| Crystal | Case | Functional | Remark | Electron barrier (interface that the polarization points away from) [eV] | Electron barrier (interface that the polarization points toward) [eV] | Hole barrier (interface that the polarization points away from) [eV] | Hole barrier (interface that the polarization points toward) [eV] |
|---|---|---|---|---|---|---|---|
| wurtzite AlN(0001) film sandwiched between two Pt(111) electrodes under short-circuit boundary conditions | 8 cation planes thick, fcc Pt strained to fit the film, abrupt single-domain model, with 1/3 N added for each outermost cation at its top interface, polarized away from the top interface | LDA on r2SCAN+rVV10 geometries | the same calculation in HSE06 missed its lab check; an electrode reconstructed | 2.25 | 3.09 | 2.10 | 1.27 |
| a shorted capacitor of polar (Pca21) Hf0.5Zr0.5O2 (001) between Ta-ended TaN(111) electrodes | 8 cation planes thick, ordered alloy, rock-salt TaN strained to fit the film, abrupt single-domain model, polarization counted from cubic fluorite, with 1/2 O removed and 1/2 N added for each outermost cation at its top interface, polarized away from the top interface | PBEsol with a finer k-mesh on r2SCAN+rVV10 geometries | the same calculation in HSE06 missed its lab check; an electrode reconstructed | 1.15 | 1.58 | 2.90 | 2.47 |